Formula  Space group  System  Method  Largest local d moment surviving at long times in the paramagnet [μ_B]  Largest instantaneous d-shell moment m_inst [μ_B]
Sr5Cu2O8  #139  neutral vacancy on the oxygen sublattice, supercell of 45 atoms  PBEsol+DMFT  0.781  0.932